Crystal	Symmetry	Theory	Result
AlHg2CuSe4	No. 82	MACE-MPA-0 (machine-learned potential)	C44 26.42 GPa; Poisson's ratio from the Hill-averaged bulk and shear moduli 0.340; polycrystalline longitudinal elastic wave velocity vl 3.353 km s⁻¹; transverse sound velocity vt of the polycrystalline aggregate 1.649 km s⁻¹; θD^el 185.5 K
Sc3TiIr4	P4/mmm	PET-MAD-S 1.6 (machine-learned potential)	C44 80.36 GPa; Poisson's ratio from the Hill-averaged bulk and shear moduli 0.330; polycrystalline longitudinal elastic wave velocity vl 4.554 km s⁻¹; transverse sound velocity vt of the polycrystalline aggregate 2.293 km s⁻¹; θD^el 302.1 K
In2AgAsSe2	No. 119	DFT (PBEsol)	C44 22.55 GPa; Poisson's ratio from the Hill-averaged bulk and shear moduli 0.356; polycrystalline longitudinal elastic wave velocity vl 3.685 km s⁻¹; transverse sound velocity vt of the polycrystalline aggregate 1.744 km s⁻¹; θD^el 193.1 K
SmNa3Br6	No. 148	SevenNet-0 (machine-learned potential)	C44 8.18 GPa; Poisson's ratio from the Hill-averaged bulk and shear moduli 0.313
InCs2Br5	No. 123	DFT (PBEsol)	C44 3.31 GPa; Poisson's ratio from the Hill-averaged bulk and shear moduli 0.297; polycrystalline longitudinal elastic wave velocity vl 2.077 km s⁻¹; transverse sound velocity vt of the polycrystalline aggregate 1.115 km s⁻¹; θD^el 108.6 K
RhTiAs	No. 189	PET-OMAD-S (machine-learned potential)	C44 76.80 GPa; Poisson's ratio from the Hill-averaged bulk and shear moduli 0.335; polycrystalline longitudinal elastic wave velocity vl 5.679 km s⁻¹; transverse sound velocity vt of the polycrystalline aggregate 2.829 km s⁻¹; θD^el 385.0 K
In5N2PAs2	No. 160	PET-OMAD-S (machine-learned potential)	C44 25.16 GPa; Poisson's ratio from the Hill-averaged bulk and shear moduli 0.328; Vickers hardness HV from an empirical formula 4.234 GPa; polycrystalline longitudinal elastic wave velocity vl 4.321 km s⁻¹; transverse sound velocity vt of the polycrystalline aggregate 2.184 km s⁻¹; θD^el 259.7 K
Ga3RhCa3Ge2	No. 189	PET-OMAD-S (machine-learned potential)	C44 60.64 GPa; Poisson's ratio from the Hill-averaged bulk and shear moduli 0.229; polycrystalline longitudinal elastic wave velocity vl 4.853 km s⁻¹; transverse sound velocity vt of the polycrystalline aggregate 2.876 km s⁻¹; θD^el 352.2 K
Zn8Ir4Ca	No. 139	PET-OMat-S (machine-learned potential)	C44 60.15 GPa; Poisson's ratio from the Hill-averaged bulk and shear moduli 0.301
AlCo4W	No. 164	MACE-MPA-0 (machine-learned potential)	C44 59.50 GPa; Poisson's ratio from the Hill-averaged bulk and shear moduli 0.334; polycrystalline longitudinal elastic wave velocity vl 5.358 km s⁻¹; transverse sound velocity vt of the polycrystalline aggregate 2.676 km s⁻¹; θD^el 391.5 K
ScIn2CrO6	R3	hybrid DFT (HSE06)	C44 91.25 GPa; maximum site-projected spin moment 2.630 μ_B; Poisson's ratio from the Hill-averaged bulk and shear moduli 0.302; polycrystalline longitudinal elastic wave velocity vl 7.133 km s⁻¹; transverse sound velocity vt of the polycrystalline aggregate 3.799 km s⁻¹; θD^el 558.9 K
Ga2MoTi3	No. 123	SevenNet-0 (machine-learned potential)	C44 35.42 GPa; Poisson's ratio from the Hill-averaged bulk and shear moduli 0.423; polycrystalline longitudinal elastic wave velocity vl 4.891 km s⁻¹; transverse sound velocity vt of the polycrystalline aggregate 1.786 km s⁻¹; θD^el 239.1 K
SnHf2S6	No. 162	PET-OMat-S+D3(BJ) (machine-learned potential)	C44 13.29 GPa; Poisson's ratio from the Hill-averaged bulk and shear moduli 0.247
CuAg3In4Te8	R3m	PET-MAD-S 1.6 (machine-learned potential)	C44 8.21 GPa; highest phonon frequency at q = 0 for the cell used in the calculation 191.3 cm-1; E_mix (ref. CuInTe2 and AgInTe2, both R3m) -1.297 meV atom⁻¹; Poisson's ratio from the Hill-averaged bulk and shear moduli 0.361; polycrystalline longitudinal elastic wave velocity vl 3.036 km s⁻¹; transverse sound velocity vt of the polycrystalline aggregate 1.415 km s⁻¹
NiNb4Zr4	No. 139	PET-OMat-S (machine-learned potential)	C44 6.00 GPa; highest phonon frequency at q = 0 for the cell used in the calculation 191.2 cm-1; Poisson's ratio from the Hill-averaged bulk and shear moduli 0.462; polycrystalline longitudinal elastic wave velocity vl 4.117 km s⁻¹; transverse sound velocity vt of the polycrystalline aggregate 1.094 km s⁻¹; θD^el 138.6 K
SnPd2Ca	No. 194	SevenNet-0 (machine-learned potential)	C44 22.97 GPa; Poisson's ratio from the Hill-averaged bulk and shear moduli 0.340; polycrystalline longitudinal elastic wave velocity vl 3.778 km s⁻¹; transverse sound velocity vt of the polycrystalline aggregate 1.861 km s⁻¹; θD^el 225.3 K
AlPt2MgCa	No. 119	PET-OMat-S (machine-learned potential)	C44 27.71 GPa; Poisson's ratio from the Hill-averaged bulk and shear moduli 0.356; polycrystalline longitudinal elastic wave velocity vl 3.928 km s⁻¹; transverse sound velocity vt of the polycrystalline aggregate 1.860 km s⁻¹; θD^el 229.9 K
FeNb3Zr2	No. 166	PET-OMat-S (machine-learned potential)	C44 52.23 GPa; Poisson's ratio from the Hill-averaged bulk and shear moduli 0.341
Sn6PtSr2	No. 164	PET-MAD-S 1.6 (machine-learned potential)	C44 16.84 GPa; Poisson's ratio from the Hill-averaged bulk and shear moduli 0.327; polycrystalline longitudinal elastic wave velocity vl 2.921 km s⁻¹; transverse sound velocity vt of the polycrystalline aggregate 1.483 km s⁻¹; θD^el 164.6 K
AlWV	No. 156	MACE-MPA-0 (machine-learned potential)	C44 59.58 GPa; Poisson's ratio from the Hill-averaged bulk and shear moduli 0.341; polycrystalline longitudinal elastic wave velocity vl 5.705 km s⁻¹; transverse sound velocity vt of the polycrystalline aggregate 2.801 km s⁻¹; θD^el 382.4 K
Mg3V2O8	R-3m	hybrid DFT (HSE06)	C44 71.16 GPa; Poisson's ratio from the Hill-averaged bulk and shear moduli 0.261; polycrystalline longitudinal elastic wave velocity vl 7.836 km s⁻¹; transverse sound velocity vt of the polycrystalline aggregate 4.454 km s⁻¹; θD^el 663.9 K
GaCuAu2Sc4	No. 166	PET-OMat-S (machine-learned potential)	C44 32.12 GPa; Poisson's ratio from the Hill-averaged bulk and shear moduli 0.329; polycrystalline longitudinal elastic wave velocity vl 4.262 km s⁻¹; transverse sound velocity vt of the polycrystalline aggregate 2.153 km s⁻¹; θD^el 269.1 K
Al5P2As2Sb	No. 160	SevenNet-l3i5 (machine-learned potential)	C44 28.11 GPa; Poisson's ratio from the Hill-averaged bulk and shear moduli 0.290; Vickers hardness HV from an empirical formula 4.727 GPa; polycrystalline longitudinal elastic wave velocity vl 5.659 km s⁻¹; transverse sound velocity vt of the polycrystalline aggregate 3.076 km s⁻¹; θD^el 356.6 K
NiPtHf2Si2	No. 160	PET-OMat-S+D3(BJ) (machine-learned potential)	C44 86.50 GPa; Poisson's ratio from the Hill-averaged bulk and shear moduli 0.292; polycrystalline longitudinal elastic wave velocity vl 5.160 km s⁻¹; transverse sound velocity vt of the polycrystalline aggregate 2.799 km s⁻¹; θD^el 361.6 K